Relaxed structures from a DFT study of NiCp(NO) adsorbed on Ni-terminated δ-Ni2Si(100) (axes b < a < c) precovered with 2.9 N(CH3)2 per nm²

They can include metastable forms and reference structures, such as a clean host or a free molecule. Learned potentials proposed many of the starting structures, and made any amorphous part.

A slab (C11H23N4Ni49OSi24), relaxed in rev-vdW-DF2 with the first 32 atoms held:
112
Lattice="10.2355 0 0 -0.551 10.2207 0 0 0 25" pbc="T T F"
Ni 0.311 1.679 6
Ni 7.85 4.234 6
Ni 5.154 6.789 6
Ni 2.457 9.344 6
Ni 4.737 0.949 6.646
Ni 2.041 3.504 6.646
Ni 9.58 6.059 6.646
Ni 6.883 8.614 6.646
Si 9.008 0.055 6.872
Si 6.311 2.61 6.872
Si 3.615 5.165 6.872
Si 0.918 7.72 6.872
Si 2.542 1.332 7.232
Si -0.155 3.887 7.232
Si 7.384 6.443 7.232
Si 4.687 8.998 7.232
Ni 8.507 2.226 7.459
Ni 5.81 4.782 7.459
Ni 3.114 7.337 7.459
Ni 0.417 9.892 7.459
Ni 6.777 0.401 8.104
Ni 4.081 2.956 8.104
Ni 1.384 5.511 8.104
Ni 8.923 8.067 8.104
Ni 0.762 2.154 8.508
Ni 8.3 4.709 8.508
Ni 5.604 7.264 8.508
Ni 2.907 9.819 8.508
Ni 9.268 0.329 9.154
Ni 6.571 2.884 9.154
Ni 3.874 5.439 9.154
Ni 1.178 7.994 9.154
Si 2.297 3.779 9.318
Si 7.132 8.895 9.341
Si 5.011 1.22 9.4
Si 9.843 6.319 9.403
Si 8.712 2.486 9.784
Si 6.06 5.002 9.764
Si 3.343 7.591 9.781
Si 0.643 10.131 9.772
Ni 2.78 1.583 9.9
Ni 0.1 4.135 9.948
Ni 7.621 6.697 9.9
Ni 4.923 9.247 9.962
Ni 7.228 0.851 10.541
Ni 4.468 3.37 10.539
Ni 1.803 5.996 10.586
Ni 9.318 8.448 10.597
Ni 0.278 1.747 11.012
Ni 7.986 4.32 11.006
Ni 5.195 6.804 11.013
Ni 2.551 9.437 11.014
Ni 2.011 3.471 11.552
Ni 6.829 8.559 11.578
Ni 4.744 1.008 11.666
Ni 9.6 6.004 11.693
Si 3.632 5.128 12.005
Si 8.957 0.026 12.06
Ni 5.873 4.675 12.109
Ni 0.407 9.885 12.118
Si 2.518 1.343 12.208
Si 7.386 6.424 12.209
Ni 3.069 7.325 12.249
Si 0.832 7.673 12.188
Ni 8.351 2.234 12.331
Si 4.662 9.052 12.348
Si -0.11 3.833 12.351
Ni 6.808 0.35 12.857
Si 6.133 2.533 12.903
Ni 3.91 3.026 12.996
Ni 1.531 5.4 13.018
Ni 8.802 8.079 13.062
N 3.909 8.274 13.847
N 9.412 3.062 13.861
H 0.563 1.464 14.028
H 5.503 6.913 14.098
H 8.048 4.645 14.236
H 2.426 9.767 14.151
Ni 0.316 6.917 14.364
N 5.251 2.786 14.528
C -0.021 2.132 14.673
H 5.62 4.854 14.659
C 4.749 7.432 14.702
C 2.951 8.979 14.707
H 5.189 0.713 14.828
C 8.64 3.903 14.784
N 1.404 5.562 14.782
H 7.535 9.185 14.857
H 2.205 8.255 15.073
C 8.249 8.384 15.073
H -0.064 9.571 15.097
H 4.122 6.688 15.222
H 9.535 1.52 15.292
H 0.665 2.692 15.333
C 5.309 4.027 15.312
C 9.664 8.635 15.321
C 5.109 1.635 15.42
H 7.965 3.258 15.371
H 9.315 4.427 15.477
H 5.256 8.057 15.459
H 3.468 9.416 15.577
H 4.318 4.26 15.738
O 1.815 5.021 15.782
H 4.133 1.651 15.936
H 6.927 6.756 15.92
C 7.905 7.228 15.875
H 6.031 3.933 16.144
H 5.912 1.636 16.183
C -0.092 7.638 16.23
C 9.023 6.79 16.555
H 0.842 7.68 16.789
H 9.075 5.927 17.218

A slab (C11H23N4Ni49OSi24), relaxed in rev-vdW-DF2 with the first 32 atoms held:
112
Lattice="10.2355 0 0 -0.551 10.2207 0 0 0 25" pbc="T T F"
Ni 0.311 1.679 6
Ni 7.85 4.234 6
Ni 5.154 6.789 6
Ni 2.457 9.344 6
Ni 4.737 0.949 6.646
Ni 2.041 3.504 6.646
Ni 9.58 6.059 6.646
Ni 6.883 8.614 6.646
Si 9.008 0.055 6.872
Si 6.311 2.61 6.872
Si 3.615 5.165 6.872
Si 0.918 7.72 6.872
Si 2.542 1.332 7.232
Si -0.155 3.887 7.232
Si 7.384 6.443 7.232
Si 4.687 8.998 7.232
Ni 8.507 2.226 7.459
Ni 5.81 4.782 7.459
Ni 3.114 7.337 7.459
Ni 0.417 9.892 7.459
Ni 6.777 0.401 8.104
Ni 4.081 2.956 8.104
Ni 1.384 5.511 8.104
Ni 8.923 8.067 8.104
Ni 0.762 2.154 8.508
Ni 8.3 4.709 8.508
Ni 5.604 7.264 8.508
Ni 2.907 9.819 8.508
Ni 9.268 0.329 9.154
Ni 6.571 2.884 9.154
Ni 3.874 5.439 9.154
Ni 1.178 7.994 9.154
Si 5.006 1.211 9.325
Si 9.84 6.331 9.319
Si 2.288 3.785 9.422
Si 7.137 8.899 9.402
Si 8.758 2.447 9.781
Si 6.035 5.021 9.775
Si 3.352 7.579 9.778
Si 0.62 10.155 9.764
Ni 2.787 1.585 9.878
Ni 0.082 4.157 9.949
Ni 7.619 6.692 9.904
Ni 4.921 9.245 9.961
Ni 7.21 0.865 10.535
Ni 9.309 8.479 10.539
Ni 4.442 3.376 10.605
Ni 1.848 5.945 10.595
Ni 0.402 1.835 11.001
Ni 7.917 4.203 11.017
Ni 5.235 6.885 11.02
Ni 2.466 9.396 11.015
Ni 4.688 0.906 11.56
Ni 9.547 6.022 11.55
Ni 2.017 3.508 11.741
Ni 6.925 8.623 11.673
Si 6.318 2.563 12.006
Si 0.875 7.75 11.986
Ni 5.801 4.778 12.132
Ni 0.288 9.959 12.113
Si 2.526 1.325 12.172
Si 3.566 5.084 12.211
Si 7.394 6.419 12.212
Ni 3.101 7.295 12.231
Ni 8.533 2.07 12.331
Si -0.177 3.924 12.346
Si 4.723 8.993 12.353
Ni 6.714 0.442 12.853
Si 8.367 10.079 12.911
Ni 1.25 5.7 13.035
Ni 9.003 7.895 12.993
Ni 4.201 2.861 13.095
N 3.953 8.197 13.841
N 9.319 3.18 13.857
H 7.688 4.525 14.056
H 2.463 9.672 14.073
H 0.668 1.825 14.218
H 5.519 6.794 14.166
Ni 2.688 4.343 14.352
N 8.654 9.196 14.535
H 4.994 1.056 14.731
C 8.423 4.004 14.682
C 4.69 7.271 14.706
C 2.998 8.929 14.678
H 0.452 9.693 14.699
C -0.088 2.391 14.772
N 1.411 5.504 14.796
H 6.588 8.979 14.802
H 5.989 3.548 14.925
C 4.424 1.944 15.006
H 3.997 6.486 15.04
C 4.957 3.269 15.099
H 2.271 8.222 15.107
H 9.495 1.692 15.322
H 9 4.752 15.253
C -0.362 9.332 15.339
H 7.9 3.345 15.396
C 7.502 8.963 15.408
H 0.409 3.051 15.5
H 3.524 9.435 15.507
H 5.076 7.799 15.595
H 2.477 1.096 15.742
C 3.152 1.946 15.661
O 0.946 5.924 15.833
H -0.073 8.358 15.77
C 4.024 4.074 15.858
H 7.583 7.987 15.918
C 2.912 3.233 16.19
H 7.432 9.758 16.176
H -0.516 10.045 16.172
H 4.278 5.006 16.359
H 2.088 3.513 16.845

A slab (C11H23N4Ni49OSi24), relaxed in rev-vdW-DF2 with the first 32 atoms held:
112
Lattice="10.2355 0 0 -0.551 10.2207 0 0 0 25" pbc="T T F"
Ni 0.311 1.679 6
Ni 7.85 4.234 6
Ni 5.154 6.789 6
Ni 2.457 9.344 6
Ni 4.737 0.949 6.646
Ni 2.041 3.504 6.646
Ni 9.58 6.059 6.646
Ni 6.883 8.614 6.646
Si 9.008 0.055 6.872
Si 6.311 2.61 6.872
Si 3.615 5.165 6.872
Si 0.918 7.72 6.872
Si 2.542 1.332 7.232
Si -0.155 3.887 7.232
Si 7.384 6.443 7.232
Si 4.687 8.998 7.232
Ni 8.507 2.226 7.459
Ni 5.81 4.782 7.459
Ni 3.114 7.337 7.459
Ni 0.417 9.892 7.459
Ni 6.777 0.401 8.104
Ni 4.081 2.956 8.104
Ni 1.384 5.511 8.104
Ni 8.923 8.067 8.104
Ni 0.762 2.154 8.508
Ni 8.3 4.709 8.508
Ni 5.604 7.264 8.508
Ni 2.907 9.819 8.508
Ni 9.268 0.329 9.154
Ni 6.571 2.884 9.154
Ni 3.874 5.439 9.154
Ni 1.178 7.994 9.154
Si 5.002 1.206 9.253
Si 2.288 3.789 9.295
Si 9.847 6.329 9.321
Si 7.14 8.895 9.314
Si 3.353 7.601 9.705
Si 0.651 10.144 9.74
Ni 2.773 1.586 9.828
Si 8.767 2.472 9.765
Si 6.047 5.052 9.787
Ni 0.101 4.157 9.942
Ni 7.645 6.726 9.881
Ni 4.923 9.224 9.909
Ni 7.2 0.795 10.543
Ni 4.462 3.378 10.547
Ni 1.869 6.048 10.672
Ni 9.364 8.594 10.685
Ni 0.388 1.639 11.121
Ni 7.932 4.29 11.059
Ni 5.017 6.841 11.148
Ni 2.371 9.217 11.08
Ni 4.677 0.861 11.436
Ni 2.018 3.55 11.542
Ni 6.828 8.613 11.549
Ni 9.586 6.049 11.561
Si 6.263 2.547 11.889
Si 2.54 1.418 12.072
Si 3.585 5.115 12.053
Si 7.333 6.419 12.128
Si 0.791 7.675 12.105
Ni 8.478 2.18 12.152
Ni 5.798 4.744 12.185
Si 4.624 8.933 12.243
Si 8.399 10.203 12.215
Si -0.17 3.852 12.314
Ni 0.411 9.873 12.699
Ni 2.977 7.362 12.802
Ni 6.673 0.461 12.946
Ni 4.193 2.846 12.975
Ni 8.723 8.022 13.089
Ni 1.465 5.505 13.163
Ni 2.878 10.015 13.44
N 0.179 4.21 14.098
H 1.557 2.626 14.289
N 1.255 10.084 14.313
H 8.898 5.653 14.35
N 2.472 6.549 14.52
H 4.277 5.434 14.608
C 6.529 1.601 14.718
C 5.477 2.64 14.739
H 6.793 6.336 14.684
N 8.13 7.974 14.836
C 5.897 0.344 14.895
C 0.798 3.138 14.888
C 9.338 4.815 14.894
C 4.444 0.544 15.019
H 7.573 1.818 14.952
C 4.234 2.006 14.952
H 5.697 3.686 14.957
H 0.718 7.651 14.987
H 8.558 4.064 15.123
H 0.038 2.403 15.209
H 5.837 9.656 15.24
C 3.544 5.901 15.279
H 9.047 9.809 15.328
O 1.505 0.17 15.441
H 3.353 2.487 15.374
C 7.113 7.114 15.394
C 1.598 7.225 15.482
H 6.207 7.687 15.69
H 1.272 3.564 15.79
H 9.745 5.194 15.847
C 8.504 8.985 15.801
H 3.371 10.212 15.812
H 4.065 6.648 15.909
H 3.134 5.124 15.955
H 2.142 8.028 16.015
H 1.253 6.5 16.247
H 7.478 6.616 16.319
H 7.62 9.398 16.329
H 9.165 8.558 16.587

A slab (C11H23N4Ni49OSi24), relaxed in rev-vdW-DF2 with the first 32 atoms held:
112
Lattice="10.2355 0 0 -0.551 10.2207 0 0 0 25" pbc="T T F"
Ni 0.311 1.679 6
Ni 7.85 4.234 6
Ni 5.154 6.789 6
Ni 2.457 9.344 6
Ni 4.737 0.949 6.646
Ni 2.041 3.504 6.646
Ni 9.58 6.059 6.646
Ni 6.883 8.614 6.646
Si 9.008 0.055 6.872
Si 6.311 2.61 6.872
Si 3.615 5.165 6.872
Si 0.918 7.72 6.872
Si 2.542 1.332 7.232
Si -0.155 3.887 7.232
Si 7.384 6.443 7.232
Si 4.687 8.998 7.232
Ni 8.507 2.226 7.459
Ni 5.81 4.782 7.459
Ni 3.114 7.337 7.459
Ni 0.417 9.892 7.459
Ni 6.777 0.401 8.104
Ni 4.081 2.956 8.104
Ni 1.384 5.511 8.104
Ni 8.923 8.067 8.104
Ni 0.762 2.154 8.508
Ni 8.3 4.709 8.508
Ni 5.604 7.264 8.508
Ni 2.907 9.819 8.508
Ni 9.268 0.329 9.154
Ni 6.571 2.884 9.154
Ni 3.874 5.439 9.154
Ni 1.178 7.994 9.154
Si 4.995 1.205 9.288
Si 2.285 3.788 9.345
Si 7.137 8.887 9.345
Si 9.846 6.325 9.401
Si 8.758 2.484 9.759
Si 6.047 5.034 9.769
Si 3.342 7.581 9.781
Si 0.638 10.128 9.777
Ni 2.778 1.589 9.869
Ni 7.626 6.699 9.916
Ni 4.926 9.244 9.93
Ni 0.096 4.148 9.975
Ni 7.252 0.85 10.556
Ni 4.468 3.386 10.551
Ni 1.812 5.989 10.602
Ni 9.314 8.469 10.609
Ni 0.366 1.769 11.001
Ni 7.935 4.288 11.011
Ni 5.186 6.85 11.016
Ni 2.511 9.391 11.008
Ni 4.715 0.911 11.521
Ni 2.08 3.48 11.616
Ni 6.819 8.612 11.609
Ni 9.583 6.011 11.676
Si 6.291 2.585 11.899
Si 3.616 5.11 12.12
Si 8.39 10.207 12.129
Si 2.564 1.334 12.164
Ni 5.832 4.777 12.172
Si 7.384 6.464 12.225
Si 0.825 7.686 12.198
Ni 0.4 9.907 12.153
Ni 8.49 2.188 12.281
Ni 3.067 7.32 12.27
Si 4.679 9.028 12.333
Si -0.076 3.861 12.361
Ni 6.749 0.478 12.922
Ni 4.208 2.909 13.017
Ni 1.489 5.45 13.034
Ni 8.814 8.073 13.081
N 9.415 3.077 13.853
N 3.924 8.295 13.854
H 0.676 1.591 14.092
H 7.864 4.504 14.125
H 5.448 6.846 14.134
H 2.459 9.813 14.115
H 6.807 1.666 14.423
Ni 0.346 6.988 14.407
H 5.405 0.52 14.606
C 0.014 2.214 14.708
N 4.872 2.556 14.7
C 8.562 3.902 14.721
C 4.735 7.434 14.725
C 3.002 9.062 14.702
N 1.383 5.593 14.804
H 7.561 9.173 14.883
C 5.798 1.497 14.959
H 2.267 8.37 15.145
C 8.283 8.383 15.101
H -0.052 9.603 15.176
H 9.593 1.552 15.299
H 9.179 4.575 15.336
H 4.075 6.742 15.276
H 0.625 2.823 15.395
H 7.986 3.246 15.394
C 9.688 8.658 15.389
H 4.043 4.288 15.549
H 5.285 8.053 15.457
H 3.551 9.559 15.522
C 4.844 3.566 15.746
H 5.805 4.115 15.822
O 1.756 5.018 15.799
H 6.97 6.724 15.899
C 7.939 7.215 15.889
H 6.06 1.393 16.028
C -0.074 7.662 16.297
C 9.049 6.79 16.59
H 4.65 3.1 16.732
H 0.856 7.701 16.863
H 9.104 5.919 17.242

A slab (C11H23N4Ni49OSi24, net moment 0.3 μB), relaxed in rev-vdW-DF2 with the first 32 atoms held:
112
Lattice="10.2355 0 0 -0.551 10.2207 0 0 0 25" pbc="T T F"
Ni 0.311 1.679 6
Ni 7.85 4.234 6
Ni 5.154 6.789 6
Ni 2.457 9.344 6
Ni 4.737 0.949 6.646
Ni 2.041 3.504 6.646
Ni 9.58 6.059 6.646
Ni 6.883 8.614 6.646
Si 9.008 0.055 6.872
Si 6.311 2.61 6.872
Si 3.615 5.165 6.872
Si 0.918 7.72 6.872
Si 2.542 1.332 7.232
Si -0.155 3.887 7.232
Si 7.384 6.443 7.232
Si 4.687 8.998 7.232
Ni 8.507 2.226 7.459
Ni 5.81 4.782 7.459
Ni 3.114 7.337 7.459
Ni 0.417 9.892 7.459
Ni 6.777 0.401 8.104
Ni 4.081 2.956 8.104
Ni 1.384 5.511 8.104
Ni 8.923 8.067 8.104
Ni 0.762 2.154 8.508
Ni 8.3 4.709 8.508
Ni 5.604 7.264 8.508
Ni 2.907 9.819 8.508
Ni 9.268 0.329 9.154
Ni 6.571 2.884 9.154
Ni 3.874 5.439 9.154
Ni 1.178 7.994 9.154
Si 4.995 1.221 9.243
Si 2.283 3.783 9.323
Si 9.82 6.324 9.397
Si 7.158 8.861 9.351
Si 3.361 7.586 9.713
Si 8.753 2.477 9.771
Si 6.039 5.04 9.785
Ni 4.947 9.245 9.836
Si 0.646 10.153 9.774
Ni 2.788 1.595 9.874
Ni 0.092 4.15 9.995
Ni 7.595 6.673 10.018
Ni 7.221 0.775 10.573
Ni 4.488 3.448 10.578
Ni 1.86 5.994 10.576
Ni 9.309 8.517 10.578
Ni 2.513 9.311 10.97
Ni 0.373 1.749 11.081
Ni 7.885 4.275 11.055
Ni 5.078 6.865 11.061
Ni 4.727 0.903 11.433
Ni 2.068 3.468 11.558
Ni 6.915 8.552 11.635
Ni 9.488 6.002 11.676
Si 6.277 2.576 11.937
Si 0.801 7.626 11.952
Si 4.765 8.988 12.095
Si 8.967 0.01 12.156
Si 2.573 1.306 12.172
Ni 8.492 2.2 12.194
Si 3.559 5.103 12.186
Ni 0.467 9.864 12.183
Ni 5.759 4.782 12.255
Si -0.189 3.858 12.434
Si 7.41 6.487 12.491
Ni 3.008 7.357 12.567
Ni 1.416 5.454 12.905
Ni 6.692 0.468 12.981
Ni 4.169 2.803 12.957
Ni 9 8.166 13.084
Ni 3.043 9.733 13.448
N 6.476 5.739 13.912
H 5.194 7.418 14.093
N 2.485 8.11 14.14
H 1.551 2.416 14.228
N 0.467 4.237 14.17
H 7.763 4.103 14.298
H 0.283 10.191 14.546
H 9.493 5.904 14.636
C 5.523 6.556 14.681
C 6.145 1.555 14.779
C 4.75 2.039 14.79
C 7.029 4.73 14.82
H 7.014 2.195 14.901
C 1.159 3.175 14.913
H 4.638 5.952 14.945
N 9.197 8.58 14.877
C 6.163 0.159 15.001
C 3.941 0.859 15.121
C -0.119 5.165 15.147
H 6.207 4.102 15.187
O 2.05 7.821 15.229
C 4.241 9.953 15.235
H 4.514 2.978 15.313
C -0.417 9.814 15.309
H 6.486 9.795 15.294
H 9.61 0.391 15.485
H 2.931 0.918 15.528
H 2.002 3.597 15.489
H 0.453 2.695 15.617
H 5.991 6.92 15.611
H 7.496 5.202 15.699
H 0.686 5.707 15.673
H 8.006 7.055 15.682
H 3.988 9.03 15.753
H 9.528 4.61 15.9
C 8.539 7.954 15.995
H 0.137 9.666 16.259
H 7.812 8.635 16.491
H 9.276 7.669 16.777

A slab (C11H23N4Ni49OSi24), relaxed in rev-vdW-DF2 with the first 32 atoms held:
112
Lattice="10.2355 0 0 -0.551 10.2207 0 0 0 30" pbc="T T F"
Ni 0.311 1.679 6
Ni 7.85 4.234 6
Ni 5.154 6.789 6
Ni 2.457 9.344 6
Ni 4.737 0.949 6.646
Ni 2.041 3.504 6.646
Ni 9.58 6.059 6.646
Ni 6.883 8.614 6.646
Si 9.008 0.055 6.872
Si 6.311 2.61 6.872
Si 3.615 5.165 6.872
Si 0.918 7.72 6.872
Si 2.542 1.332 7.232
Si -0.155 3.887 7.232
Si 7.384 6.443 7.232
Si 4.687 8.998 7.232
Ni 8.507 2.226 7.459
Ni 5.81 4.782 7.459
Ni 3.114 7.337 7.459
Ni 0.417 9.892 7.459
Ni 6.777 0.401 8.104
Ni 4.081 2.956 8.104
Ni 1.384 5.511 8.104
Ni 8.923 8.067 8.104
Ni 0.762 2.154 8.508
Ni 8.3 4.709 8.508
Ni 5.604 7.264 8.508
Ni 2.907 9.819 8.508
Ni 9.268 0.329 9.154
Ni 6.571 2.884 9.154
Ni 3.874 5.439 9.154
Ni 1.178 7.994 9.154
Si 2.29 3.777 9.328
Si 9.84 6.33 9.313
Si 5.003 1.209 9.353
Si 7.134 8.907 9.406
Si 8.741 2.448 9.784
Si 6.047 5.02 9.796
Si 3.347 7.57 9.787
Si 0.622 10.141 9.776
Ni 2.785 1.576 9.887
Ni 0.077 4.15 9.939
Ni 7.615 6.695 9.895
Ni 4.908 9.231 9.973
Ni 7.133 0.851 10.515
Ni 4.493 3.38 10.518
Ni 9.308 8.461 10.548
Ni 1.84 5.968 10.588
Ni 0.389 1.785 11.037
Ni 5.225 6.885 11.023
Ni 2.472 9.366 11.018
Ni 7.904 4.202 11.109
Ni 9.556 6.012 11.531
Ni 4.691 0.882 11.593
Ni 2.004 3.51 11.56
Ni 6.922 8.622 11.669
Si 0.87 7.668 12.084
Ni 0.316 9.905 12.119
Si 2.521 1.318 12.189
Ni 8.521 2.051 12.206
Si 6.281 2.583 12.245
Ni 5.761 4.778 12.178
Si 3.525 5.068 12.215
Si 7.386 6.415 12.199
Si 10.009 3.813 12.335
Ni 3.074 7.27 12.285
Si 4.723 8.957 12.384
Ni 6.72 0.442 12.863
Ni 4.059 2.907 12.865
Si 8.376 10.111 12.872
Ni 1.302 5.498 12.989
Ni 9.002 7.911 12.997
N 3.946 8.168 13.886
N 0.169 4.253 14.106
H 2.529 9.722 14.114
H 5.425 6.669 14.19
H 1.654 2.748 14.347
H 8.769 5.588 14.375
N 8.67 9.248 14.505
C 4.643 7.2 14.748
C 3.075 8.998 14.729
H 0.424 9.93 14.659
H 6.624 8.868 14.757
C 0.889 3.266 14.936
C 9.347 4.852 14.945
H 3.92 6.455 15.12
H 0.178 2.526 15.346
H 8.666 4.065 15.321
H 2.35 8.353 15.253
C -0.396 9.606 15.314
C 7.519 9 15.375
H 3.675 9.549 15.477
H 5.091 7.713 15.617
H 1.382 3.78 15.778
H 9.811 5.362 15.808
H -0.055 8.741 15.912
H 10.14 0.208 16.01
H 7.676 8.088 15.98
H 7.358 9.857 16.059
O 1.129 2.007 18.227
H 7.192 8.718 18.385
N 0.54 1.135 18.742
H 9.517 7.382 18.731
C 7.841 8.783 19.253
C 9.07 8.078 19.436
Ni 9.427 10.15 19.454
C 7.63 9.608 20.4
H 7.344 0.061 20.556
C 9.619 8.467 20.696
H 0.321 8.119 21.118
C 8.729 9.413 21.292
H 8.873 9.911 22.246

A slab (C11H23N4Ni49OSi24), relaxed in rev-vdW-DF2 with the first 32 atoms held:
112
Lattice="10.2355 0 0 -0.551 10.2207 0 0 0 30" pbc="T T F"
Ni 0.311 1.679 6
Ni 7.85 4.234 6
Ni 5.154 6.789 6
Ni 2.457 9.344 6
Ni 4.737 0.949 6.646
Ni 2.041 3.504 6.646
Ni 9.58 6.059 6.646
Ni 6.883 8.614 6.646
Si 9.008 0.055 6.872
Si 6.311 2.61 6.872
Si 3.615 5.165 6.872
Si 0.918 7.72 6.872
Si 2.542 1.332 7.232
Si -0.155 3.887 7.232
Si 7.384 6.443 7.232
Si 4.687 8.998 7.232
Ni 8.507 2.226 7.459
Ni 5.81 4.782 7.459
Ni 3.114 7.337 7.459
Ni 0.417 9.892 7.459
Ni 6.777 0.401 8.104
Ni 4.081 2.956 8.104
Ni 1.384 5.511 8.104
Ni 8.923 8.067 8.104
Ni 0.762 2.154 8.508
Ni 8.3 4.709 8.508
Ni 5.604 7.264 8.508
Ni 2.907 9.819 8.508
Ni 9.268 0.329 9.154
Ni 6.571 2.884 9.154
Ni 3.874 5.439 9.154
Ni 1.178 7.994 9.154
Si 2.29 3.777 9.328
Si 9.84 6.33 9.312
Si 5.004 1.209 9.355
Si 7.134 8.907 9.409
Si 8.741 2.447 9.785
Si 6.047 5.02 9.797
Si 3.347 7.57 9.788
Si 0.621 10.141 9.777
Ni 2.785 1.576 9.888
Ni 0.078 4.151 9.938
Ni 7.615 6.696 9.896
Ni 4.907 9.23 9.976
Ni 7.132 0.852 10.518
Ni 4.493 3.38 10.519
Ni 9.309 8.46 10.55
Ni 1.84 5.968 10.59
Ni 0.392 1.788 11.035
Ni 5.227 6.885 11.024
Ni 2.469 9.368 11.02
Ni 7.905 4.2 11.11
Ni 9.557 6.014 11.532
Ni 4.693 0.881 11.596
Ni 2.006 3.511 11.561
Ni 6.925 8.624 11.674
Si 0.87 7.671 12.088
Ni 0.312 9.908 12.123
Si 2.521 1.318 12.191
Ni 8.526 2.047 12.208
Si 6.284 2.583 12.25
Ni 5.762 4.777 12.179
Si 3.526 5.069 12.216
Si 7.387 6.415 12.201
Si 10.009 3.815 12.331
Ni 3.075 7.272 12.285
Si 4.726 8.957 12.388
Ni 6.722 0.442 12.869
Ni 4.06 2.907 12.866
Si 8.376 10.111 12.894
Ni 1.304 5.499 12.993
Ni 9.001 7.912 13.001
N 3.949 8.167 13.888
N 0.165 4.252 14.105
H 2.533 9.721 14.117
H 5.43 6.668 14.19
H 1.654 2.751 14.346
H 8.804 5.629 14.388
N 8.671 9.242 14.522
C 4.646 7.197 14.749
C 3.078 8.995 14.732
H 0.428 9.917 14.671
H 6.623 8.871 14.787
C 0.865 3.243 14.926
C 9.332 4.841 14.937
H 3.922 6.451 15.118
H 8.604 4.062 15.235
H 0.147 2.479 15.28
H 2.352 8.348 15.253
C -0.386 9.582 15.328
C 7.523 8.996 15.4
H 3.678 9.542 15.483
H 5.092 7.708 15.62
H 1.323 3.734 15.801
H 9.777 5.282 15.846
H -0.042 8.705 15.904
H 10.155 0.17 16.043
H 7.68 8.084 16.004
H 7.372 9.851 16.088
H 8.88 2.804 17.286
H 1.066 1.748 17.871
C 9.164 2.339 18.225
C 0.206 1.781 18.534
C 8.333 2.207 19.379
H 7.307 2.553 19.468
Ni 10.022 3.373 19.845
C 0.166 1.303 19.88
H 0.987 0.838 20.417
C 9.098 1.566 20.402
N 0.292 4.812 20.361
O 0.665 5.865 20.715
H 8.755 1.338 21.408

A slab (C6H18N3Ni48Si24), relaxed in rev-vdW-DF2 with the first 32 atoms held:
99
Lattice="10.2355 0 0 -0.551 10.2207 0 0 0 25" pbc="T T F"
Ni 0.311 1.679 6
Ni 7.85 4.234 6
Ni 5.154 6.789 6
Ni 2.457 9.344 6
Ni 4.737 0.949 6.646
Ni 2.041 3.504 6.646
Ni 9.58 6.059 6.646
Ni 6.883 8.614 6.646
Si 9.008 0.055 6.872
Si 6.311 2.61 6.872
Si 3.615 5.165 6.872
Si 0.918 7.72 6.872
Si 2.542 1.332 7.232
Si -0.155 3.887 7.232
Si 7.384 6.443 7.232
Si 4.687 8.998 7.232
Ni 8.507 2.226 7.459
Ni 5.81 4.782 7.459
Ni 3.114 7.337 7.459
Ni 0.417 9.892 7.459
Ni 6.777 0.401 8.104
Ni 4.081 2.956 8.104
Ni 1.384 5.511 8.104
Ni 8.923 8.067 8.104
Ni 0.762 2.154 8.508
Ni 8.3 4.709 8.508
Ni 5.604 7.264 8.508
Ni 2.907 9.819 8.508
Ni 9.268 0.329 9.154
Ni 6.571 2.884 9.154
Ni 3.874 5.439 9.154
Ni 1.178 7.994 9.154
Si 5.001 1.209 9.347
Si 2.294 3.768 9.303
Si 9.837 6.326 9.309
Si 7.125 8.898 9.319
Si 3.357 7.593 9.726
Si 8.742 2.48 9.774
Si 6.057 5.022 9.793
Si 0.642 10.142 9.788
Ni 2.778 1.573 9.913
Ni 0.096 4.158 9.933
Ni 7.618 6.7 9.885
Ni 4.913 9.239 9.951
Ni 7.185 0.846 10.521
Ni 4.526 3.361 10.511
Ni 1.863 6.02 10.627
Ni 9.29 8.505 10.565
Ni 0.352 1.778 11.068
Ni 7.953 4.296 11.071
Ni 5.092 6.817 11.073
Ni 2.498 9.28 11.066
Ni 1.998 3.539 11.535
Ni 6.838 8.561 11.542
Ni 4.689 0.907 11.579
Ni 9.611 6.055 11.552
Si 3.6 5.108 11.988
Si 0.863 7.709 12.001
Si 8.37 10.209 12.138
Si 2.519 1.339 12.229
Ni 8.453 2.191 12.193
Ni 5.818 4.735 12.197
Si 7.382 6.415 12.172
Ni 0.383 9.905 12.172
Si 6.222 2.515 12.308
Si -0.165 3.882 12.349
Si 4.634 8.945 12.296
Ni 3.074 7.293 12.628
Ni 4.023 2.954 12.846
Ni 6.726 0.341 12.864
Ni 8.864 8.066 12.987
Ni 1.463 5.566 13.136
N 0.225 4.279 14.124
H 1.713 2.784 14.391
H 8.869 5.662 14.351
N 2.556 6.679 14.399
H 4.135 5.271 14.641
H 1.073 8.166 14.669
N 8.534 8.326 14.777
C 9.397 4.901 14.934
C 0.902 3.265 14.953
H 6.979 6.909 14.974
H -0.251 9.844 15.014
C 3.545 5.988 15.23
C 1.829 7.625 15.248
H 0.181 2.494 15.28
H 8.68 4.132 15.276
H 8.875 0.115 15.434
C 7.334 7.846 15.428
H 6.503 8.585 15.352
C 9.049 9.49 15.469
H 4.238 6.72 15.688
H 2.529 8.357 15.697
H 1.331 3.749 15.846
H 9.842 5.393 15.815
H 3.044 5.44 16.052
H 1.317 7.093 16.075
H 7.519 7.675 16.508
H 9.23 9.261 16.539
